Calculated properties

* Co₂CuAl, (001)-oriented slab, about 8 Å thick, orientation given in the ordered crystal's axes, with titanium in place of the outermost aluminum: PBEsol total magnetic moment per atom 0.41 μB/atom